MnRu2As (space group Fm-3m) / r2SCAN / max. atomic-sphere spin moment ms 3.64 μ_B